{"compound": "orthorhombic Mg₃ZnO₄", "space_group": "Pmmm, #47", "method": "rigid-ion Morse (force field)", "cell volume per atom [Å3/atom]": 9}
{"compound": "monoclinic Mo₄Mn₅CrCo₂", "space_group": "C2/m, #12", "method": "SevenNet-l3i5 (machine-learned potential)", "cell volume per atom [Å3/atom]": 12}
{"compound": "monoclinic Ag₇Pb₃", "space_group": "C2/m, #12", "system": "under 10 GPa pressure", "method": "HSE", "cell volume per atom [Å3/atom]": 19}
{"compound": "Sc7BiO4Se8", "space_group": "I4mm", "method": "r²SCAN", "cell volume per atom [Å3/atom]": 20}